Computed values

## B4 ZnO, technetium-on-zinc substitution, charge +3, spin 1, about C3v symmetry, nucleus: Zn with 4 O at 1.95 to 2.09 Å, 3.45 Å from the atom with the most spin, mean of 3 alike
r2SCAN on HSE06 geometries results
zinc-67 nuclear quadrupole coupling constant (NQCC): 16.7 MHz
Voronoi atomic spin population ρ: 0.008 electrons